crystal; symmetry; system; theory; remark; result
Si(100)-(2×1) with two H atoms per dimer, one at each end; -; "C atom (in C3H9Si; bonded to 3 H and Si; one of 3 alike) of the adsorbed product of the step Si-H* + SiMe3(NMe2) → Si-SiMe3* + HNMe2, θ = 0.85 nm⁻²"; r2SCAN ΔSCF on r2SCAN+rVV10 geometries; "its lab check passed, but had no case like this; the product may have lower forms"; C 1s binding energy (referenced to the vacuum level of the adsorbate-free surface, calibrated to one measured line) 288.67 eV
W at the Σ7 (321)[-111] symmetric tilt grain boundary in bcc Mo; -; 1.08 solute atoms per nm²; DFT (r2SCAN); "this method missed its lab check; the solute's site lies off the boundary plane"; energy change on moving the solute from its most stable bulk Mo site to the most stable segregation site (negative if bound) 0.03 eV
Zn at the coincidence interface of Ru(0001) with β-Si3N4(0001); -; one solute atom per 1.58 nm², matched at 25:3 surface cells, rotated by 30°, Si3N4 strained by 2.6% and 2.6%; DFT (r2SCAN); "not checked against measurements; an idealized interface, with no sites tried inside the Si3N4"; surface segregation energy, substitutional solute in bulk Ru to the Ru fracture surface, negative if bound -1.47 eV
amorphous In-Ga oxide (In:Ga = 1:5); -; Ga atom (bonded to 5 O at 1.85 to 2.07 Å) (the lower in coupling of 2 such), defect-free, quenched sample 1; r2SCAN with semicore states; "such values missed their lab check; a learned potential made the glass"; ⁷¹Ga quadrupole coupling C_Q (eQV_zz/h) -23.5 MHz
titanium solute at the Σ11[1-10](332) symmetrical tilt grain boundary in face-centered cubic copper; -; one impurity atom per 1.20 nm²; DFT (PBEsol); only its sign in r2SCAN was checked against measurements; Rice-Wang embrittlement energy per solute atom, signed negative for embrittlers and positive for cohesion enhancers, solute not redistributed after cleavage 0.46 eV
amorphous In-Zn-O with In:Zn = 1:2; -; O atom (bonded to 3 In and 1 Zn at 2.04 to 2.33 Å), non-defective cell, melt-quench realization 2; r2SCAN with semicore states; "such values missed their lab check; a learned potential made the glass"; ¹⁷O QCC (C_Q) -0.89 MHz
hydroxylated hexagonal La2O3(0001) slab with a surface OH concentration of 10.0 nm⁻²; -; inhibitor layer of butanethiol (bound by BuSH + OH* → C4H9S* + H2O), 1.20 nm² surface unit cell; r2SCAN+rVV10; "this method missed its lab check on layers' densities and losses; the slab has a lower form"; "reaction energy per added molecule from 5 to 5.8 per nm² 0.14 eV; reaction energy per added molecule from 5.8 to 6.7 per nm² 1.05 eV"
Ru(0001)-(2×2)-O (0.25 ML, hcp sites); -; reaction aniline → C6H6N* + H* (by C-H scission, on the surface's metal atoms), 1.01 nm² surface unit cell; RPBE//r2SCAN+rVV10; not checked against measurements; ΔE, separated reactants → adsorbed products, annealed surface 0.44 eV
an isolated pair of neutral In and Xe atoms; -; lowest electronic state found, relative to the separate atoms; scalar-relativistic MP2; not checked against measurements; "energy relative to the separated atoms at R = 3.25 Å 0.056 eV; energy relative to the separated atoms at R = 3.5 Å -0.023 eV"
bare tungsten(110); -; "reaction [C3H9O3Si]* + HfCp(NMe2)3 → NMe2* + [C3H9O3Si]Hf(C5H5)(NMe2)2* (HfCp(NMe2)3 = (cyclopentadienyl)tris(dimethylamido)hafnium) at a full inhibitor layer of trimethoxy(phenyl)silane (bound by SiPh(OMe)3 → SiC9H13O3* + ½ H2; 1.3 per nm²), 1.48 nm² surface unit cell"; optB88-vdW//r2SCAN+rVV10; not checked against measurements; "transition-state energy referenced to the reactants at infinite separation 1.20 eV; barrier height measured from the adsorbed state 2.61 eV"
gaseous Ta(OEt)2⁺; -; cation of: diethoxotantalum; ωB97M-V//ωB97X-D3(BJ); "a ground state's spin is unsure; spin-contaminated"; ground state multiplicity M 1
hydroxylated monoclinic ZrO2(-111) with 4.5 bridging OH nm⁻²; -; "reaction O-[C3H9Si]* + Zr(NMe2)4 → O-Zr(NMe2)3* + [C3H9Si]NMe2 (Zr(NMe2)4 = tetrakis(dimethylamido)zirconium) at a full inhibitor layer of (dimethylamino)trimethylsilane (bound by SiMe3(NMe2) + H* → SiC3H9* + C2H7N; 3.0 per nm²), less one molecule per cell,, 10 Pa gas pressure, 1.33 nm² cell"; transition-state theory on HSE06-D3(BJ)//r2SCAN+rVV10; "not checked against measurements; from a constrained structure, not a true saddle; the top may be a constrained point on the way into the layer; with estimated vibrations"; "log10 of net reaction events per site per second at 150 °C, disregarding competing reactions -10.8; log10 of net reaction events per site per second at 250 °C, disregarding competing reactions -10.0; log10 of net reaction events per site per second at 350 °C, disregarding competing reactions -9.3"
densified non-crystalline SiO2; -; one Cl2 molecule, saddle-point configuration at one amorphous cell's Si9O9 ring bottleneck, nearest atom 1.81 Å from the center in the gas-free matrix, minimum penetrant–matrix distance Cl–O 2.54 Å; r2SCAN+rVV10; "the glass is a bond-switching model; for the intact gas, which may also react with the glass"; "sum of the net Bader charges of the molecule's atoms 0.00 e; length of the intramolecular bond (r_intra) 1.977 Å; Δr_max of the host atoms 0.91 Å; glass deformation energy E_def 1.93 eV"
the aqueous cleavage of the Ge-H bond of GeH3-H by HF; -; 3 further explicit waters, etchant at 1 mol/L, direct path with no adduct; LC-ωPBE-D3(BJ)/SMD//B3LYP-D4; "this method missed its lab check; the change with temperature is unreliable; ωB97M-V's barriers for Ge and SiGe are far above those from measured etch rates"; log₁₀(k_TST/s⁻¹) per bond (80 °C, [etchant] = 1 M) -9.7
molecular O2 trapped interstitially in an amorphous In/Ga/Zn oxide, In:Ga:Zn = 3:1:1; -; site: beside a void, form at q = 0: triplet O2, metal bonds: none on either O; hybrid DFT (HSE06); "a learned potential made the glass; not checked against measurements, and a related check on crystals missed; one site in one model; includes a lasting rearrangement of the glass"; effective electron correlation energy (U) 0.34 eV
gaseous SiF3(OPh); -; name: trifluoro(phenoxy)silane; ωB97M-V//ωB97X-D3(BJ); the ion is at best metastable; "proportion of Si 3s character in the extra electron's orbital in the optimised anion structure 32 %; proportion of Si 3p character in the extra electron's orbital in the optimised anion structure 26 %; proportion of F 2p character in the extra electron's orbital in the optimised anion structure 12 %; proportion of O 2p character in the extra electron's orbital in the optimised anion structure 10 %; proportion of C 2p character in the extra electron's orbital in the optimised anion structure 6 %; contribution from outside the free atoms' occupied shells to the extra electron's orbital in the optimised anion 10 %"
gas-phase reaction MoCl6 → MoCl5 + Cl; -; -; PBE0-D3(BJ); -; "BDE_298 128.3 kJ/mol; molar reaction entropy Δ_rS_m at 298 K and 1 bar 155 J/(mol K)"
HfCl4 adsorbed on GaAs(110), with one OH on each top Ga and one H on each top As; -; coverage 0.74 per nm², reacted: split into HfCl3 (on O) and Cl (on Ga), 1 Hf-Cl bond opened; rev-vdW-DF2//r2SCAN+rVV10; "not checked against measurements; the surface is metastable, as it has a lower form; other products may be lower"; adsorption energy of the reacted state relative to the gas-phase molecule (negative if exothermic) -1.85 eV
single gas-phase pair of neutral Al and In atoms; -; lowest potential curve found, separated-atom asymptote set to zero; scalar-relativistic PBE0; not checked against measurements; "energy relative to the separated atoms at R = 1.1 Å 68.50 eV; energy relative to the separated atoms at R = 1.2 Å 45.07 eV; energy relative to the separated atoms at R = 1.3 Å 30.30 eV; energy relative to the separated atoms at R = 1.4 Å 20.62 eV; energy relative to the separated atoms at R = 1.5 Å 14.04 eV; energy relative to the separated atoms at R = 1.6 Å 9.432 eV"
In-doped wurtzite Zn0.67Mg0.33O with In on 8.33% of cation sites and charge-compensating vacancies on 4.17% of cation sites; -; stress-free, Zn26Mg16In4O48 SQS supercell, one configuration, monodomain; DFT (LDA); not checked against measurements; "elastic stiffness coefficient c11 (Voigt notation) 195 GPa; elastic stiffness coefficient c12 (Voigt notation) 125 GPa; elastic stiffness coefficient c13 (Voigt notation) 101 GPa; elastic stiffness coefficient c33 (Voigt notation) 107 GPa; elastic stiffness coefficient c44 (Voigt notation) 45 GPa"
decomposition of chemisorbed or physisorbed HfHNCl to surface-bound HfHN and Cl on Hf/N-terminated HfN(100); -; -; r2SCAN+rVV10//rev-vdW-DF2; "the same calculation in rev-vdW-DF2 missed its lab check; the program warned about an electronic state"; activation barrier relative to the adsorbed reactant 0.82 eV
CH3CH2CHC adsorbed on Co/Si-terminated CoSi(100); -; -; RPBE//rev-vdW-DF2; the same calculation in rev-vdW-DF2 missed its lab check; formation energy ΔEf with respect to gaseous CH4 and H2 4.63 eV
step in which adsorbed AlH3Br and adsorbed TaBr4 react to give adsorbed TaHBr4 and adsorbed AlH2Br on Al-terminated Al3Ta(110); -; -; RPBE//rev-vdW-DF2; this method puts whole depositions too far uphill; ΔE_rxn (species adsorbed separately) -0.01 eV
wurtzite GaN; P63mc; interstitial W, net spin 1 μB at charge +5 and 0 μB at charge +4; hybrid DFT (HSE06); "an unsure charge correction; such barriers missed their lab check, and real ones can be far lower"; "Marcus electron-capture barrier, q = +5 1.82 eV; classical barrier for hole capture at charge state +4 (configuration-coordinate diagram) 0.04 eV; Marcus barrier for hole capture in charge state +4 0.04 eV"
wz-CoO(0001) with 5.7 bridging OH nm⁻², as a model of the native oxide on cobalt; -; "reaction [C4H9S]* + Hf(NMe2)4 → NMe2* + [C4H9S]Hf(NMe2)3 (Hf(NMe2)4 = tetrakis(dimethylamido)hafnium) at a full inhibitor layer of butanethiol (bound by BuSH + OH* → C4H9S* + H2O; 5.7 per nm²), 10 Pa gas pressure, 1.40 nm² cell"; transition-state theory on r2SCAN+rVV10; "not checked against measurements; from a constrained structure, not a true saddle; the final products' energy is unknown; with estimated vibrations"; "log10 of net reaction events per site per second at 150 °C, disregarding competing reactions -91.2; log10 of net reaction events per site per second at 250 °C, disregarding competing reactions -74.8; log10 of net reaction events per site per second at 350 °C, disregarding competing reactions -63.6"
amorphous Ga-Zn-O with Ga:Zn = 1:5; -; "Zn atom (bonded to 4 O; 3.94 Å from the defect) at an O vacancy holding one H (charge -1; as H on metal; the missing O was bonded to 2 Ga and 1 Zn; nearest metals Ga at 1.7 Å, Zn at 1.8 Å, Ga at 2.5 Å, Zn at 3.1 Å and Zn at 3.3 Å)"; DFT (r2SCAN); "not checked against measurements; a learned potential made the glass; metals trap two of the electrons, and in HSE06 such forms are almost never as stable as charge +1; without the cell's charged background, about 0.2 eV higher per unit of positive charge; with the core hole its sign may differ"; "initial-state Zn 1s core-level binding energy shift relative to the Zn average in the defect-free film -0.50 eV; initial-state zinc 1s core-electron binding energy minus that of the same atom without the defect -0.38 eV"
ordered In0.75Al0.25As; P-43m; Cr replacing Al (Cr_Al), alloy with an ordered atomic arrangement; r2SCAN+rVV10; -; "nearest-neighbor Cr-As distance (charge state +1) 2.42 Å; magnitude of the Cr displacement from its lattice site for defect charge +1 0.01 Å; nearest-neighbor Cr-As distance (charge state 0) 2.46 Å; magnitude of the Cr displacement from its lattice site for defect charge 0 0.10 Å; nearest-neighbor Cr-As distance (charge state -1) 2.49 Å; magnitude of the Cr displacement from its lattice site for defect charge -1 0.00 Å"
oxygen vacancy (V_O) in low-density amorphous InGaZnO4 (ρ = 4.75 g/cm³); -; structure 5, 168 atoms per cell, EF = EC, μ = ½E(O2); DD-PBE0; "a learned potential made the glass; not checked against measurements"; "formation energy at the most stable site in charge state +2 4.46 eV; formation energy at the most stable site in charge state 0 2.72 eV"
amorphous In-Ga-Zn oxide (In:Ga:Zn = 3:1:2); -; "O atom (bonded to 1 In, 1 Ga and 2 Zn; 3.71 Å from the defect) at interstitial H (charge +1; as a hydroxyl; nearest metals Zn at 2.3 Å, Zn at 2.3 Å, Zn at 2.5 Å, In at 2.6 Å and In at 2.7 Å)"; DFT (r2SCAN); "such values missed their lab check; a learned potential made the glass"; "¹⁷O QCC (C_Q) -2.17 MHz; electric-field-gradient (EFG) asymmetry η 0.23"
one Ni atom on free-standing graphene with a single C vacancy, at 6% biaxial tension; -; -; HSE06+rVV10 on r2SCAN+rVV10 geometries; the same calculation in r2SCAN+rVV10 missed its lab check; "Eb at the lowest-energy site, relative to the free atom (positive = bound) 6.36 eV; energy at the global minimum site vs. adatom on the pristine sheet -5.13 eV"
gas-phase reaction Ru(CH2CHCH2)2(cod) → Ru(CH2CHCH2)2 + cod; -; cod: 1,5-cyclooctadiene; RPBE//PBE0-D3(BJ); "not checked against measurements; a ground state's spin is unsure"; enthalpy of reaction at 298 K 122.1 kJ/mol
amorphous oxide with a metal composition of In:Ga:Zn = 2:1:1; -; "In atom (bonded to 5 O; 3.20 Å from the defect) at interstitial H (charge +1; as a hydroxyl; nearest metals Zn at 2.6 Å, In at 2.6 Å, In at 2.6 Å, Zn at 3.0 Å and Ga at 3.0 Å)"; DFT (r2SCAN); "such values missed their lab check, which had only other elements; a learned potential made the glass"; "C_Q(¹¹⁵In) -314 MHz; electric-field-gradient (EFG) asymmetry η 0.44"